PBE0-D3(BJ)//ωB97X-D3(BJ) gives the gas-phase dissociative ionization e⁻ + Mg(SMe)2 → Mg(SMe) + SMe⁺ (rearranged) + 2 e⁻ (remark: not checked against measurements) a reaction threshold energy from thermochemistry at 0 K of 11.05 eV. rev-vdW-DF2 gives the band of the bend of CH bonded to two C and Ru (the 4th highest in wavenumber of 5 such; 2 modes per cell) at the reacting site after the step O-H* + RuCp2 → O-Ru(C5H5)* + CpH on hydroxylated α-Al2O3(0001) (15.3 bridging OH/nm²) (1.4 nm² cell) (remark: such values missed their lab check in r2SCAN+rVV10; the product may have lower forms) a mean harmonic wavenumber weighted by IR intensity of 846 1/cm. r2SCAN ΔSCF predicts that the vacancy-Zr pair (Vac_N–Zr_Al) in 2H-AlN (charge -2, atom: N with 3 Al at 1.85 to 1.88 Å and 1 Zr at 2.22 Å, 2.2 Å from the defect) (remark: such values missed their lab check) has a N 1s core-level binding energy shift from the defect-free crystal of -1.41 eV, an initial-state component of the nitrogen 1s XPS chemical shift, referenced to the defect-free host of -1.14 eV and a final-state relaxation contribution to the N 1s BE shift from the perfect-lattice value of -0.27 eV. binary-encounter-Bethe (BEB) theory on G0W0 levels//ωB97X-D3(BJ) predicts that gaseous GaF3(py) (name: trifluoro(pyridine)gallium) (remark: not checked against measurements) has a k_iz (Maxwellian, T_e = 2 eV) of 1.6e-16 m³/s, a k_iz (Maxwellian, T_e = 3 eV) of 1.8e-15 m³/s, a k_iz (Maxwellian, T_e = 5 eV) of 1.5e-14 m³/s and a k_iz (Maxwellian, T_e = 10 eV) of 9.7e-14 m³/s. r2SCAN on r2SCAN+rVV10 geometries gives a surface O atom (bonded to 4 La; 1.1 Å below the adsorbate-free surface's top heavy atom) beside reacted EtSH (split into C2H5S (on La) and H (on O)) on clean h-La2O3(0001) surface (coverage 0.83 per nm²) (remark: other products may be lower; a little less sure, as it converged slowly) a final-state Bader charge of O, including the core-hole charge of -0.84 e. r2SCAN with HSE06 band edges + a polaron self-interaction correction predicts that substitutional Ag on the Ga site (Ag_Ga) in GaAl3P4 (P-43m) (an ordered alloy, in the growth that favours it most, with chemical potentials relative to the elements of 0 eV for Ag and -0.97 eV for Ga) (remark: not checked against measurements) has a formation energy in the -1 charge state with the Fermi level at the valence band maximum of 2.96 eV and an E_form (E_F at midgap) of 1.81 eV. HSE06 on r2SCAN geometries predicts that an In atom (bonded to 5 O; to 6 O without the defect; 2.21 Å from the defect) at an O vacancy (charge 0; the missing O was bonded to 2 In and 2 Zn; nearest metals In at 1.6 Å, Zn at 1.9 Å, In at 2.2 Å, Zn at 2.7 Å and In at 3.8 Å) in indium zinc oxide (amorphous, 5 In per 1 Zn) (remark: such values missed their lab check, which had only other elements; a learned potential made the glass; it may ionize in a larger cell; the sign means little, as η is near 1) has a quadrupole coupling constant C_Q of ¹¹⁵In of 229 MHz. r2SCAN+rVV10 gives Ru(EtCp)2 adsorbed on bare Ta(110) (coverage 0.81 per nm², intact) (remark: partly dissociated, with a bond stretched by over 18%; at best metastable, as a reacted form is lower in r2SCAN+rVV10) a sum of the net atomic Bader charges over the adsorbate of -2.62 e. r2SCAN ΔSCF on r2SCAN+rVV10 geometries predicts that an N atom (in C4H12NSi; bonded to 2 C and Si, and to Hf of the surface) of the adsorbed product of the step O-H* + SiH2(NEt2)2 → O-SiH2(NEt2)* + HNEt2 on hydroxylated monoclinic HfO2(-111), with 2.3 terminal OH, 2.3 bridging OH and 2.3 H2O per nm² (coverage 0.76 per nm²) (remark: not checked against measurements; the product may have lower forms) has a N 1s core-level shift (CLS) vs. N bonded to 2 C and Si in gas-phase BDEAS of -0.02 eV, an initial-state part of the N 1s shift (relative to N bonded to 2 C and Si in gaseous SiH2(NEt2)2) of 1.18 eV and a final-state (screening) part of the N 1s shift (relative to N bonded to 2 C and Si in gaseous SiH2(NEt2)2) of -1.20 eV. HSE06 predicts that substitutional Cr on the Si site (Cr_Si) in zinc-blende SiGe (F-43m) (an ordered alloy, charge 0, spin 1, about Td symmetry) (remark: may be spin-contaminated) has a total spin-up minus spin-down population of the Cr atoms of 3.56 electrons, a total spin-up minus spin-down population of the Ge atoms of -1.16 electrons and a total spin-up minus spin-down population of the Si atoms of -0.41 electrons. HISS gives O-site N near the a-HfO2/a-InGaZn4O7 interface (2.8 Å into the amorphous HfO2 from interface 2, at a site bonded to 3 Hf + 1 Zn, Fermi level at the VBM of amorphous InGaZn4O7, against N2 molecules and O2 molecules) (remark: one site in one model; includes a wider rearrangement of the stack; not converged with the cell's size; not checked against measurements) an E_form(q = +5) of -7.14 eV, an E_form(q = +4) of -4.91 eV and an E_form(q = +1) of 2.43 eV. HISS predicts that a substitutional fluorine impurity (F_O) in amorphous In-Ga-Zn-O of composition In:Ga:Zn = 3:1:1 (at an O site originally bonded to In at 2.10 Å, In at 2.18 Å, In at 2.23 Å, In at 2.40 Å) (remark: a learned potential made the glass; not checked against measurements; one site in one model; includes a lasting rearrangement of the glass) has a Fermi level, counted upwards from the conduction band minimum, at which the ion takes two electrons and parts into a neutral O vacancy and a distant ion (charge +1) of 0.55 eV. HSE06 predicts that an O atom (bonded to 1 Si at 1.69 Å and 2 Al at 1.87 to 1.88 Å; 2.8 Å from the defect's centre; 0.1 Å into the amorphous SiO2 from the interface) at an O vacancy with added 2 H (charge +2; 1.8 Å into the amorphous Al2O3 from the interface) in a stack of a-Al2O3-coated a-SiO2 (remark: one small model of the interface; includes a wider rearrangement of the stack) has a ground-state IAO charge of O of -0.88 e. r2SCAN gives Cr on Si's site in Si2N2O (Cmc21) (net spin 2 μB at charge 0 and 3 μB at charge -1) (remark: this method missed its lab check) an acceptor ionization energy (0/-1) of 2.99 eV and a trap depth E_c − E_t (0/-1) of 2.64 eV. rev-vdW-DF2 + harmonic transition-state theory gives inward diffusion of H at the Rh(100) surface (the most weakly bound atom of an adsorbed layer of 10.4 H atoms/nm² (6 per cell), with the others left on the surface, from its most stable site on the surface to that up to 2.15 Å deep, no tunneling) (remark: not checked against measurements; the saddle leads to a state with another adatom moved) a base-10 logarithm of the rate constant in s⁻¹ at 200 °C of 1.0, a base-10 logarithm of the rate constant in s⁻¹ at 300 °C of 3.1 and a base-10 logarithm of the rate constant in s⁻¹ at 400 °C of 4.6. rev-vdW-DF2 gives the elementary step AlCl3* → AlCl2* + Cl* on the Al/Sc-terminated Al3Sc(111) surface precovered by 2.5 Me-amd nm⁻² (2.03 nm² cell, Me-amd: N,N'-dimethylacetamidinate) (remark: this method missed its lab check on clean surfaces' barriers; the saddle has no imaginary mode on a rigid slab; the layer rearranges into a higher form than its reference, and a lower one may exist; the clean surface's cell may differ in width) a ΔE_TS relative to the clean surface (gas-phase reference for both) of 0.33 eV. ωB97X-D3(BJ) gives gaseous Mo(N(CH3)2)3(NH2NH) a permanent dipole moment of 2.14 D. optB86b-vdW predicts that a bilayer of GaSe-type GaInSe2 (Se-In-Ga-Se from the bottom) on GaSe-type GaInSe2 (Se-Ga-In-Se from the bottom) in AbbA CbbC stacking (sites lettered from the bottom, anions in capitals) (remark: not checked against measurements) has a valence band maximum with respect to the top-surface vacuum level of -5.630 eV and a CBM vs. vacuum (top surface) of -4.607 eV. ωB97M-V//r2SCAN+rVV10 predicts that the reaction Cu* + CO(g) → Cu(CO)* at a top Cu atom (originally bonded to 3 Cl) on CuCl (110) (1.60 nm² cell) (remark: not checked against measurements; the whole slab distorted, so it may not be the real surface) has a ΔE of ligand uptake of -0.65 eV. RPBE//r2SCAN+rVV10 gives the ligand transfer F* + TiCl4 → Cl* + TiFCl3, which hands Cl to a top Zr atom (originally bonded to 5 F and 3 O; already with 1 Cl in place of as many F) on F-covered monoclinic ZrO2(-111), 18.0 F atoms/nm² (1.33 nm² cell) (remark: not checked against measurements; the ligand ends on another atom; the starting surface has a lower form; the surface is metastable, as it has a lower form) a reaction energy from the strongest-bound state located to the separated products of -0.52 eV. binary-encounter-Bethe (BEB) theory on G0W0 levels//ωB97X-D3(BJ) gives gaseous ZnCl(NiPr2) (name: chloro(diisopropylamido)zinc) (remark: not checked against measurements) a total electron impact ionisation cross-section at 70 eV of 25.5 Å², a total electron impact ionisation cross-section at 100 eV of 25.1 Å², a total electron impact ionisation cross-section at 200 eV of 20.4 Å², a total electron impact ionisation cross-section at 500 eV of 12.3 Å² and a total electron impact ionisation cross-section at 1000 eV of 7.61 Å². DD-PBE0 on HSE06 geometries predicts that substitutional Ag on the Ga site (Ag_Ga) in cubic GaAs (charge -1, spin 1/2, about C1 symmetry, nucleus: As with 4 Ga at 2.46 to 2.47 Å, 3.96 Å from the atom with the most spin) (remark: sensitive to the k-mesh; rough, as it's sensitive to the k-mesh) has a ⁷⁵As nuclear quadrupole coupling constant of -7.74 MHz. optB86b-vdW on r2SCAN geometries predicts that Ga diffusion by exchange with a vacancy in NbAl3 (I4/mmm) (on Al's site, paired with a vacancy of Al) (remark: not checked against measurements) has a solute–vacancy binding energy (positive = attractive) of -0.01 eV. LDA on r2SCAN+rVV10 geometries predicts that a shorted capacitor of polar (Pca21) ZrO2 (001) between Mo(110) electrodes (8 cation planes thick, bcc Mo strained to fit the film, abrupt single-domain model, polarization counted from cubic fluorite, with 1/2 O added and 1/2 H added for each outermost cation at its top interface, polarized toward the top interface) (remark: the same calculation in HSE06 missed its lab check) has an n-type Schottky barrier with polarisation pointing away from the interface of 1.14 eV, an electron Schottky barrier height with polarization pointing toward the interface of 1.08 eV, a p-type Schottky barrier with polarisation pointing away from the interface of 2.67 eV and a hole barrier Φ_h at the interface with positive bound polarization charge of 2.73 eV. HSE06 at r2SCAN's lattice gives the H-Be pair (H_i–Be_Al) in zinc-blende AlAs (F-43m) (charge 0, C3v symmetry, local vibrational mode: the 2nd highest of 5, 2-fold degenerate) an ω_harm (64-site cell, 1 k-point) of 559 1/cm. HSE06//r2SCAN+rVV10 predicts that GaN(10-10) with one OH on each top Ga and one H on each top N, after adsorption of 4.1 HCl per nm² (0.99 nm² cell) (remark: a rebuilt layer, which a real surface needn't reach) has an E_vac(modified) − E_vac(unmodified), each relative to the potential deep in the slab of 1.36 eV. PW6B95-D3(BJ)//ωB97X-D3(BJ) gives the ligand-exchange pathway from ReF6 + Al(C2H5)3 to Re(C2H5)F5 + Al(C2H5)2F in the gas phase (remark: not checked against measurements; strong spin-orbit coupling is left out) a doublet TS enthalpy relative to isolated reactants (T = 298 K) of -5.0 kJ mol⁻¹. ωB97M-V/C-PCM//B3LYP-D4 predicts that the reaction Ge(GeH3)(OH)2-GeH3 + HF2⁻ (Ge-Ge cleavage, aqueous, Ge cluster model) (1 further explicit water, etchant at 1 mol/L, associative path) (remark: this method missed its lab check; with so few waters the separated reactants lie too high, so the etchant seems too reactive) has a relative Gibbs energy of the post-reaction complex (25 °C, separated reactants as zero) of -15.1 kJ mol⁻¹. r2SCAN+rVV10 predicts that substitutional P on the Cd site (P_Cd) in Mg3CdTe4 (P-43m) (an ordered alloy) has a nearest-neighbor P-Mg distance (charge state -1) of 2.48 angstrom, a P displacement from the ideal lattice site, charge state -1 of 2.75 angstrom, a nearest-neighbor P-Mg distance (charge state -2) of 2.47 angstrom, a P displacement from the ideal lattice site, charge state -2 of 2.59 angstrom, a nearest-neighbor P-Mg distance (charge state -3) of 2.41 angstrom and a P displacement from the ideal lattice site, charge state -3 of 2.43 angstrom. r2SCAN+rVV10 gives a single Ag adatom on Au(111) under 1.5% of biaxial compression (remark: this method missed its lab check on metal adatoms) an E_ads (vs. isolated atom, negative = bound) of -2.457 eV. r2SCAN predicts that substitutional Cd on the Zr site (Cd_Zr) in ZrN (Fm-3m) (rich limits set by the pure elements or spontaneous vacancies, ignoring other compounds) (remark: not checked against measurements) has a heat of solution of bulk cadmium at the Zr-rich limit of 4.18 eV and a heat of solution of bulk cadmium at the N-rich limit of 1.96 eV. HSE06 ΔSCF on r2SCAN+rVV10 geometries predicts that a surface O atom (bonded to H and Zn, and to Al of the adsorbate; 0.7 Å above the adsorbate-free surface's top heavy atom) beside reacted AlEt3 (split into C4H10Al (on O) and C2H5 (on Zn)) on (0001)-oriented wurtzite-phase ZnO, surface-hydroxylated to 5.6 bridging OH groups/nm² (coverage 0.92 per nm²) (remark: its lab check passed, but had no case like this; the slab has an unscreened polarization field; the slab's own field lowers the top's lines by roughly 0.2 eV against the substrate's; other products may be lower) has an O 1s binding energy (referenced to the vacuum level of the adsorbate-free surface, calibrated to one measured line) of 535.30 eV and an O 1s relative binding energy (substrate line set to zero) of 2.18 eV.